{"formula": "cubic yttria", "case": "substitutional vanadium on the Y site, Y site with O coordination number 6 and average bond distance 2.28 Å, supercell moment 2 μB for charge 0, 3 μB for charge -1", "xc": "DD-r²SCAN + one-dimensional multiphonon theory with HSE06 coupling", "remark": "such values missed their lab check badly, and real capture can be far faster", "direct non-radiative multiphonon capture cross-section for electrons at 300 K, defect initially in charge state 0 [cm²]": 1.7e-16}
{"formula": "cubic nickel monoaluminide", "sg": "Pm-3m", "case": "randomly placed Pt atoms on Ni sites, 12% of Ni sites, equivalent to 6.1 per 100 total lattice sites", "xc": "GGA-PBEsol", "typical Pt–Pt nearest-neighbor distance [Å]": 3.68, "typical nearest-neighbor distance from Pt to Ni [Å]": 2.85, "typical nearest-neighbor distance from Pt to Al [Å]": 2.54, "typical Ni–Ni nearest-neighbor distance [Å]": 2.85, "typical nearest-neighbor distance from Ni to Al [Å]": 2.46, "typical Al–Al nearest-neighbor distance [Å]": 2.81}
{"formula": "initially bare amorphous InGaZnO4, then modified (O replaced by 2 Br: 0.9 per nm²)", "case": "recoil ejection of ZnBr from the surface, kick along the outward normal to the group ZnBr as a whole with ligands that it shared with its neighbours, which has 2 Zn-O, 1 Zn-Br and 1 Br-Zn bonds to the surface and whose Zn lies 1.53 Å below the highest atom, 1.16 nm² cell at 0 K, one trajectory after a recoil of 12.58 eV", "xc": "r²SCAN molecular dynamics", "remark": "a learned potential made the glass", "sum of the sphere-projected local magnetic moments on the ZnBr at 106.15 fs [μ_B]": 0.00, "sum of the sphere-projected local magnetic moments on the ZnBr at 130.15 fs [μ_B]": 0.00, "sum of the sphere-projected local magnetic moments on the ZnBr at 157.14 fs [μ_B]": 0.23, "sum of the sphere-projected local magnetic moments on the ZnBr at 187.14 fs [μ_B]": 0.36}
{"formula": "first saddle point along the Si–O bond-breaking path for Si(OSiH3)F2-OSiH3 (SiO2 cluster model) + F⁻ in water", "case": "4 further explicit waters, etchant at 1 mol/L, associative path; at this point: Si-F forms", "xc": "ωB97M-V/SMD//B3LYP-D4", "Wiberg bond order (WBO) of the silicon–oxygen bond to the leaving group": 0.75, "IAO net charge q(Si) of the central atom [e]": 2.03, "partial charge on the leaving oxygen from intrinsic atomic orbital analysis [e]": -1.01, "Wiberg bond index (WBI) for the incipient Si–F bond": 0.15}
{"formula": "amorphous HfO2 with 2 F substituted for each O at 7.5 per nm², from the bare surface", "case": "recoil ejection of HfF from the surface, single-trajectory MD, 8.571 eV recoil of the whole HfF group along the outward surface normal, 6 Hf-F bonds to the surface, Hf 1.82 Å below the highest atom, 1.19 nm² cell, 0 K, departing fragment including ligands taken along by the kicked atoms and excluding any that broke off", "xc": "r²SCAN molecular dynamics", "remark": "may be off, as the trajectory didn't conserve energy well; a learned potential made the glass", "force opposing the fragment's departure at 20.04 fs [eV/Å]": 4.90, "force opposing the fragment's departure at 41.04 fs [eV/Å]": 6.32, "force opposing the fragment's departure at 69.59 fs [eV/Å]": 3.61, "force opposing the fragment's departure at 119.34 fs [eV/Å]": 0.32, "force opposing the fragment's departure at 179.34 fs [eV/Å]": -0.26, "force opposing the fragment's departure at 248.34 fs [eV/Å]": 1.95}
{"formula": "Ti at the coincidence interface of Rh(111) with N-terminated wurtzite AlN(000-1)", "case": "one solute atom per 0.75 nm², matched at 4:3 surface cells, rotated by 30°, AlN strained by -0.1% and -0.1%", "xc": "r2SCAN meta-GGA", "remark": "this method missed its lab check; an idealized interface, with no sites tried inside the AlN", "free-surface minus interface segregation energy per solute atom (Rice-Wang, negative = embrittling), with the solute on the Rh fracture surface [eV]": 0.56, "change in work of separation per area for cleavage that leaves the solute on rhodium [J/m²]": 0.12}
{"formula": "hexagonal vanadium aluminum carbide", "sg": "P6_3/mmc", "case": "vacancy-mediated migration of Pt, Al-site substitutional–vacancy pair, vacancy also on the Al site", "xc": "optB86b-vdW on r²SCAN geometries", "remark": "not checked against measurements; activation energies built on it missed their lab check", "barrier to migration parallel to the (001) plane [eV]": 0.92, "E_saddle,max (solute hops) − E_min (solute–vacancy pair) [eV]": 0.92}
{"formula": "amorphous In-Ga-Zn oxide (In:Ga:Zn = 2:1:1)", "case": "O atom (bonded to 2 In, 1 Ga and 1 Zn; 2.94 Å from the defect) at an O vacancy (charge +2; the missing O was bonded to 2 In, 1 Ga and 1 Zn; nearest metals In at 2.1 Å, Ga at 2.4 Å, In at 2.7 Å, Zn at 2.7 Å and In at 3.5 Å)", "xc": "r2SCAN meta-GGA", "remark": "such values missed their lab check; a learned potential made the glass", "¹⁷O quadrupole coupling constant (C_Q) [MHz]": -1.15, "quadrupole asymmetry parameter η": 0.47}
{"formula": "cubic copper", "sg": "Fm-3m", "case": "cleavage through a sheet of Sn on Cu sites in the (111) plane, Sn areal density 18.09 nm⁻², i.e. 1 per 2D primitive cell, uncharged cell, interlayer spacing 2.06 Å at the cut", "xc": "RPBE on rescaled r²SCAN geometries", "remark": "the same calculation in r2SCAN missed its lab check", "change in relaxed cleavage energy per tin atom (energy of segregation from the crystal to the cleaved surface, negative means embrittlement) [eV]": -0.52, "relaxed (W_sep − W_sep,pure)/W_sep,pure [%]": -63.6}
{"formula": "gaseous AlH3(PH3)", "case": "name: trihydrido(phosphine)aluminium", "xc": "binary-encounter-Bethe (BEB) theory on Hartree-Fock orbitals with an ωB97M-V threshold", "remark": "this method missed its lab check", "maximum total electron-impact ionization cross section [Å²]": 9.44}
{"formula": "Zn2SnO4 (P4122) with 12.5% of the Sn sites occupied by Zr (1.5×10²¹ cm⁻³)", "case": "non-SOC calculation, ordered array of neutral impurities, host at its undoped r2SCAN lattice constants", "xc": "TASK on r²SCAN geometries", "remark": "not checked against measurements", "doped-to-undoped conduction band velocity ratio at the filling level for one electron per dopant, corrected for supercell band folding": 1, "spectral weight of the unfolded conduction band at the hypothetical E_F for n = N_dopant [%]": 93, "Zr character of the conduction band at the Fermi level corresponding to one electron per dopant [%]": 1.0, "percentage contribution of the replaced atom to the undoped conduction band, at the level it would fill to if each dopant gave one electron [%]": 3.1}
{"formula": "zinc-blende AlP", "sg": "F-43m", "case": "La on Al's site, neutral, 1e20 defects/cm³", "xc": "r²SCAN + T-matrix and Boltzmann transport", "remark": "this method missed its lab check", "LTC at 300 K with a 20 nm boundary MFP [W/(m K)]": 10.9, "LTC at 300 K with a 100 nm boundary MFP [W/(m K)]": 20.9, "LTC at 300 K with a 1000 nm boundary MFP [W/(m K)]": 29.8}
{"formula": "single quintuple layer of In2SeTe2 in the α-In2Se3 type with Se-In-Te-In-Te atomic sheets from the bottom", "case": "polar form: fourfold metal down, structure: reversed, fourfold metal up, lattice of the polar form", "xc": "DFT-LDA", "remark": "not checked against measurements", "calculated energy gap [eV]": 0.62}
{"formula": "a-InZnO (In:Zn = 2:1)", "case": "In atom (bonded to 5 O; to 6 O without the defect; 3.85 Å from the defect) at an O vacancy (charge +2; the missing O was bonded to 2 In and 1 Zn; nearest metals In at 2.4 Å, Zn at 2.6 Å, In at 2.8 Å, In at 3.0 Å and In at 3.1 Å)", "xc": "LAK on r²SCAN geometries", "remark": "such values missed their lab check, which had only other elements; a learned potential made the glass", "¹¹⁵In C_Q [MHz]": -227}
{"formula": "a-InZnO (In:Zn = 1:1)", "case": "O atom (bonded to 2 In and 2 Zn; to 4 Zn without the defect; 1.55 Å from the defect) at an O vacancy with one H 4.2 Å away (charge +1; as H on metal; the missing O was bonded to 3 In and 1 Zn; the metals nearest to the vacant site are In at 2.0 Å, In at 2.3 Å, In at 2.5 Å, Zn at 2.6 Å and Zn at 2.6 Å)", "xc": "r2SCAN meta-GGA", "remark": "not checked against measurements; a learned potential made the glass; without the cell's charged background, about 0.2 eV higher per unit of positive charge; with the core hole its sign may differ", "initial-state contribution to the O 1s binding energy shift from the average over O atoms in the defect-free film [eV]": 0.03, "initial-state chemical shift of the O 1s XPS binding energy from the same atom's defect-free value [eV]": 0.11}
{"formula": "sphalerite (zinc sulphide)", "case": "Mn interstitial defect, in the lowest-energy configuration along its migration path", "xc": "GGA-PBEsol", "remark": "not checked against measurements", "relaxation volume in charge state +2 with the Fermi level at the valence band maximum [Å³]": 22.0, "V_rel (q = +2, E_F = CBM) [Å³]": 39.5}
{"formula": "Ge(110) surface with each topmost Ge atom bonded to one H atom", "case": "etch step (*Ge)(*GeH)2GeI + HI(g) → (*GeH)2GeI2 + *GeH (HI breaking the Ge-Ge back bond), 1.36 nm² slab model", "xc": "RPBE//r²SCAN+rVV10", "remark": "r2SCAN+rVV10 missed its lab check on barriers; other bonds change too", "E(TS) − E(adsorbed reactants) [eV]": 1.96, "energy of the transition state with respect to the infinitely separated reactants [eV]": 2.02, "reverse activation energy [eV]": 1.93, "effective barrier (largest energy rise from an earlier to a later state along the pathway) [eV]": 2.02}
{"formula": "amorphous-phase Si4O5N2", "case": "reaction Si-O + HBr → Si-Br + H-O of one molecule with one Si-O bond, attack at the Si of one SiO3N1 unit, 1.66 Å bond taken as typical, leaving O shared by 2 Si with a bridging angle of 93°", "xc": "rev-vdW-DF2 on r²SCAN+rVV10 geometries", "remark": "not checked against measurements; a learned potential made the glass", "energy of the pre-reaction complex relative to the gas-phase molecule and the bare glass [eV]": 1.39}
{"formula": "the first intermediate in the aqueous cleavage of the Si-O bond of Si(OH)3-OSi(OSiH3)3 (a cluster model of SiO2) by H3PO4", "case": "3 further explicit waters, etchant at 1 mol/L, associative path; at this point: adduct", "xc": "ωB97M-V/SMD//B3LYP-D4", "Wiberg bond order (WBO) of the silicon–oxygen bond to the leaving group": 0.62, "IAO net charge q(Si) of the central atom [e]": 1.88, "partial charge on the leaving oxygen from intrinsic atomic orbital analysis [e]": -1.01}
{"formula": "TaN(100) (cubic, clean, distorted)", "case": "C atom (bonded to H, 2 C and Zr; one of 5 alike) of intact adsorbed ZrCp(NMe2)3, surface concentration Γ = 0.65 nm⁻²", "xc": "RPBE ΔSCF on r²SCAN+rVV10 geometries", "remark": "not checked against measurements; the thin slab distorts; the surface is metastable, as it has a lower form; the slab is probably too thin, so it may be 0.4 eV off; the hole is probably overscreened in this small cell; a charge-transfer final state, so the main line may lie higher", "core-level C 1s binding-energy shift (relative to C bonded to H, 2 C and Zr in gaseous ZrCp(NMe2)3, after adding the adsorbate-free surface's work function) [eV]": -1.27}
{"formula": "HfS2 (P-3m1) with 5.56% of the S sites occupied by Br (1.7×10²¹ cm⁻³)", "case": "neutral dopants periodically arranged in the layered bulk, cell fixed to the undoped r2SCAN+rVV10 one, spin-orbit interaction omitted", "xc": "HSE06 on r²SCAN+rVV10 geometries", "remark": "not checked against measurements", "Fermi level relative to the conduction band minimum of the undoped host at the same electron concentration with a jellium background [eV]": 0.185}
{"formula": "elementary step CH2C(O)O* + * → CHC(O)O* + H* on Rh(100)", "xc": "r²SCAN+rVV10//rev-vdW-DF2", "remark": "not checked against measurements", "ΔE_rxn (species adsorbed separately) [eV]": 0.21}
{"formula": "gas-phase dissociation Y(OH)(OiPr)2⁻ → Y(OH)(OiPr) + OiPr⁻", "xc": "ωB97M-V//ωB97X-D3(BJ)", "remark": "not checked against measurements", "E_diss at 0 K [eV]": 3.47}
{"formula": "corundum (aluminum oxide)", "case": "W interstitial defect, charge +2, spin 1, about S6 symmetry, nucleus: Al with 6 O at 1.82 to 2.00 Å, 3.71 Å from the atom with the most spin, mean of 6 alike", "xc": "r²SCAN on HSE06 geometries", "e²qQ/h of ²⁷Al [MHz]": -3.00, "∫(ρ↑ − ρ↓) dV over the atom's Voronoi cell [electrons]": 0.003}